Within LAK ΔSCF on r²SCAN geometries, an In atom (neighbours O at 2.05, 2.15, 2.15, 2.16 and 2.33 Å; nearest metal In at 3.16 Å; 2.83 Å from the defect) at an O vacancy (charge +2; the missing O was bonded to 3 In; nearest metals In at 2.5 Å, In at 2.7 Å, In at 2.8 Å, In at 2.9 Å and In at 3.6 Å) in a-In₂O₃ (remark: not checked against measurements; a learned potential made the glass; without the cell's charged background, about 0.2 eV higher per unit of positive charge) is found to have an indium 3d core-level binding energy minus its mean value in the film without defects of 0.42 eV. Within rev-vdW-DF2, the elementary step CHCHC(O)CHCC* + O* → CCHC(O)CHCC* + OH* on Rh(211) (remark: not checked against measurements) is found to have a ΔE of reaction with adsorbates at infinite separation of -0.37 eV. An O atom (bonded to 2 In and 1 Ga; 3.32 Å from the defect) at an O vacancy (charge 0; the missing O was bonded to 2 In and 2 Zn; nearest metals Zn at 1.6 Å, Zn at 1.9 Å, In at 2.1 Å, In at 2.5 Å and Ga at 3.4 Å) in amorphous In-Ga-Zn oxide (In:Ga:Zn = 2:1:1) was studied in r2SCAN meta-GGA (remark: such values missed their lab check; a learned potential made the glass), where its ¹⁷O C_Q equals 5.04 MHz and its electric field gradient asymmetry parameter equals 0.13. NH₃ on Si-terminated tetragonal MoSi₂(112) was studied in RPBE//rev-vdW-DF2 (remark: the same calculation in rev-vdW-DF2 missed its lab check on binding energies), where its harmonic free energy of adsorption at 10 Pa and 200 °C equals 0.56 eV, its harmonic free energy of adsorption at 10 Pa and 300 °C equals 0.78 eV and its harmonic free energy of adsorption at 10 Pa and 400 °C equals 0.99 eV. Within r2SCAN meta-GGA, the nitrogen vacancy with added hydrogen near the interface between Si₃N₄ and (001) silicon (located in Si, interface 1 at a distance of 0.1 Å) (remark: one site in one model; includes a wider rearrangement of the stack; not checked against measurements) is found to have a binding energy (positive if bound) relative to interstitial H 4.3 Å into the amorphous Si3N4 (Fermi level at the VBM of Si) of 0.78 eV, a binding energy (positive if bound) relative to interstitial H 4.3 Å into the amorphous Si3N4 (Fermi level at mid-gap of Si) of 1.26 eV and a binding energy (positive if bound) relative to interstitial H 4.3 Å into the amorphous Si3N4 (Fermi level at the CBM of Si) of 1.43 eV. Zr on Be's site in wurtzite BeO [P63mc] (in the growth that favours it most, with chemical potentials relative to the elements of -0.15 eV for Zr and -0.28 eV for Be) was studied in r²SCAN with HSE06 band edges (remark: not converged with the cell's size; not checked against measurements), where its energy of formation for net charge +1 with the electron chemical potential at the VBM equals 0.78 eV, its energy of formation for net charge 0 with the electron chemical potential at the VBM equals 7.20 eV, its energy of formation for net charge -1 with the electron chemical potential at the VBM equals 15.50 eV, its energy of formation for net charge -2 with the electron chemical potential at the VBM equals 24.00 eV and its energy of formation for net charge -3 with the electron chemical potential at the VBM equals 32.94 eV. Within HSE06 hybrid DFT, B substituting for C in 3C-carborundum [F4̄3m] (spin-1/2 defect in the 0 charge state, near-C1 symmetry, 3C host) is found to have a total spin population on the B atoms of 0.33 electrons, a total spin population on the C atoms of 0.45 electrons and a total spin population on the Si atoms of 0.22 electrons. Within RPBE//r²SCAN+rVV10, the etch step *NH2 + *NH → *N + NH3(g) (NH3 forming from NH2 and a neighbouring NH; once the site has reacted with 3 HF) on Si₃N₄(0001) (β phase, bare surface) (surface unit cell of 1.50 nm²) (remark: not checked against measurements; the surface is metastable, as it has a lower form) is found to have an energy change on desorption of the gaseous product of 1.35 eV. Within r²SCAN+rVV10, rutile TiO₂ with 2 Ti replaced by Zr in a supercell of 8 formula units (single SQS, zero stress, space group P1, ideal rutile axes with a ≤ b) (remark: this method missed its lab check; the cell is polar, so this may be a frozen ferroelectric's response; undoped rutile TiO2 comes out much too soft) is found to have an ω_soft (E ∥ a) of 58 cm-1, an ω_soft (E ∥ b) of 45 cm-1, a soft-mode frequency along the c axis of 188 cm-1, a soft-mode dielectric strength normalised to the sum over all polar phonons (E ∥ a) of 0.15, a soft-mode fraction of the ionic dielectric tensor component ε_ion,bb of 0.33 and a relative contribution of the soft mode to the lattice dielectric constant along c of 0.64. wurtzite GaN with Ca on 6.25% of the cation sites and compensating vacancies on 2.08% of the N sites (stress-free, one quasi-random Ga45Ca3N47 cell, single domain) was studied in r²SCAN+rVV10, where its clamped-ion piezoelectric coefficient e33 equals -0.77 C m⁻², its internal-relaxation part of the piezoelectric stress coefficient e33 equals 1.85 C m⁻² and its clamped-ion component C33 of the elastic tensor equals 419 GPa. Within DFT-LDA, yttrium-doped ZrO₂ in the polar Pca2_1 phase, Y on 6.25% of cation sites with compensating V_O on 1.56% of O sites ((111) film with ε_xx = ε_yy = +2% in the film plane, one quasirandom Zr₃₀Y₂O₆₃ supercell, monodomain, index 1 for the long axis, index 3 for the polarization direction relative to fluorite) (remark: not checked against measurements) is found to have an elastic tensor component C11 of 328 GPa, an elastic tensor component C22 of 372 GPa, an elastic tensor component C33 of 368 GPa, an elastic tensor component C23 of 122 GPa, an elastic tensor component C13 of 104 GPa and an elastic tensor component C12 of 129 GPa. the gas-phase reaction HfI4 + HF → HfFI3 + HI was studied in ωB97M(2)//PBE0-D3(BJ) (remark: not checked against measurements; the barrier from the reactants' complex may be much higher), where its one-step barrier height in enthalpy at 298 K with respect to the free reactants equals 15.7 kJ mol⁻¹.